formula; symmetry; functional; optical permittivity ε_opt; real part of the refractive index; n_max − n_min; below-gap reflectance; high-frequency polarizability α∞ [Å³ per formula unit]
BiO4Y; No. 13; HSE06; 4.92; 2.22; 0.088; 0.143; 10.7